Calculations on SrPdO₃ in P6₃/mmc with r2SCAN+rVV10 yield a ΔE_f of -1.6 eV per atom.